Simulation summary

- splitting of surface-bound SiI2OC(CH3)(CHC(CH3)(O)) into acac* and SiI2* on the Ni/Si-terminated (111) facet of NiSi, acac: acetylacetonate: optB88-vdW//rev-vdW-DF2 (remark: not checked against measurements; the surface itself rearranges; a bond is so stretched that an adsorbate may be little more than its pieces) reaction energy relative to isolated adsorbed species, without coadsorbate interactions -0.19 eV
- SiBrI2_ads → SiI2_ads + Br_ads on silicon-terminated tetragonal WSi2(112): rev-vdW-DF2 (remark: not checked against measurements; a pose with a barely broken bond is lower) reaction energy relative to isolated adsorbed species, without coadsorbate interactions -0.50 eV
- dissociation step *CH3C → *CH3 + *C on the (100) facet of HfN terminated by both Hf and N: optB88-vdW//rev-vdW-DF2 (remark: not checked against measurements; the program warned about an electronic state) reaction energy relative to isolated adsorbed species, without coadsorbate interactions -0.27 eV
- dissociation of adsorbed SiF2 into adsorbed SiF and F on Mo(110): RPBE//rev-vdW-DF2 (remark: not checked against measurements) reaction energy relative to isolated adsorbed species, without coadsorbate interactions -0.38 eV
- clean Ru(0001) surface, reaction Mo(cht)(CO)3 → C10H7MoO3* + H* (by C-H scission; Mo(cht)(CO)3 = tricarbonyl(cycloheptatriene)molybdenum), 1.01 nm² cell: RPBE//r2SCAN+rVV10 (remark: not checked against measurements; other bonds change too) adsorbed-product state energy with respect to the isolated reactants (with annealing of the surface) -1.22 eV
- splitting of Ti(NH2)I4* into TiI4* + NH2* on the mixed nitrogen/titanium-terminated TiN(100) surface: optB88-vdW//rev-vdW-DF2 (remark: this method puts whole depositions too far uphill; an adsorbed state has a lower form, perhaps behind a barrier) reaction energy relative to isolated adsorbed species, without coadsorbate interactions 1.73 eV
- reaction TiBr4* + Si* → TiBr3* + SiBr* on Si-terminated C54-TiSi2(111): rev-vdW-DF2 (remark: this method puts whole depositions too far uphill; the surface itself rearranges) reaction energy relative to isolated adsorbed species, without coadsorbate interactions -0.18 eV
- OH-terminated amorphous SiO2 (4.1 OH nm⁻²), reaction O-H* + MoCp2H2 → O-MoH(C5H5)2* + H2 (MoCp2H2 = bis(cyclopentadienyl)dihydridomolybdenum), 1.45 nm² cell: optB88-vdW//r2SCAN+rVV10 (remark: not checked against measurements; one patch of a glass that a learned potential made; the reference surface relaxed to a lower form; the slab has a lower form; the surface rearranged as it relaxed) reaction energy from the separated reactants to the adsorbed products -1.32 eV, reaction energy between isolated reactants and isolated products -1.23 eV, gaseous product desorption energy 0.08 eV
- a-Si3N4 slab terminated by NH2 (4.3 nm⁻²) and NH (4.3 nm⁻²), reaction [C2F3O2]* + Ru(tmm)(CO)3 → [C2F3O2]Ru(tmm)(CO)2* + CO (Ru(tmm)(CO)3 = tricarbonyl(trimethylenemethane)ruthenium) at a full inhibitor layer of CF3COOH (bound by CF3COOH + NH2* → C2O2F3* + NH3; 3.4 per nm²), 1.16 nm² cell: r2SCAN+rVV10 (remark: not checked against measurements; its edge-sharing tetrahedra may be unusually reactive; one patch of a glass that a learned potential made; the slab has a lower form) reaction energy from the separated reactants to the adsorbed products 1.02 eV, reaction energy between isolated reactants and isolated products 1.20 eV
- RuF2* + H* → RuF* + HF* on Al-terminated RuAl(100): r2SCAN+rVV10//rev-vdW-DF2 (remark: this method puts whole depositions too far uphill) reaction energy relative to isolated adsorbed species, without coadsorbate interactions 1.77 eV
- disordered RuO2 layer on Ru(0001), with 3.8 OH per nm² (a model of ruthenium's native oxide), reaction OH* + Hacac → acac* + H2O (Hacac = acetylacetone (enol)), 1.57 nm² cell: rev-vdW-DF2//r2SCAN+rVV10 (remark: not checked against measurements; its electronic state is in doubt; one patch of a glass that a learned potential made) reaction energy from the separated reactants to the adsorbed products -0.35 eV, reaction energy between isolated reactants and isolated products -0.09 eV, gaseous product desorption energy 0.26 eV
- reaction acac* → CH3C(CH)O* + CH3CO* on Ir(111), acac: acetylacetonate: optB88-vdW//rev-vdW-DF2 (remark: not checked against measurements) reaction energy relative to isolated adsorbed species, without coadsorbate interactions -0.70 eV
- cleavage of the bond between Al and CH3CH(CH2)CH3 in CpAl(CH3CH(CH2)CH3)2* yielding CpAl(CH3CH(CH2)CH3)* + CH3CH(CH2)CH3* on the Al/Ni-terminated NiAl(110) slab: rev-vdW-DF2 (remark: this method puts whole depositions too far uphill) reaction energy relative to isolated adsorbed species, without coadsorbate interactions -0.20 eV
- bond cleavage in SiH3CH3* to yield CH3* and SiH3* on the Si-terminated TiSi(210) slab (bulk cell with b < c < a): RPBE//rev-vdW-DF2 (remark: not checked against measurements) reaction energy relative to isolated adsorbed species, without coadsorbate interactions 0.62 eV
- hydroxylated m-ZrO2(-111), bridging OH coverage 4.5 nm⁻², reaction Ru(dmbd)(CO)3 → RuC9H10O3* (in which its C bonds to the surface's O; Ru(dmbd)(CO)3 = tricarbonyl(2,3-dimethylbutadiene)ruthenium), 1.33 nm² cell: r2SCAN+rVV10 (remark: not checked against measurements) adsorbed-product state energy with respect to the isolated reactants (with annealing of the surface) -0.84 eV
- reaction MoCp2* → Mo(cyclo[CCHCHCHCH])(Cp)* + H* on Si-terminated Mo3Si(110): optB88-vdW//rev-vdW-DF2 (remark: this method puts whole depositions too far uphill) reaction energy relative to isolated adsorbed species, without coadsorbate interactions -0.84 eV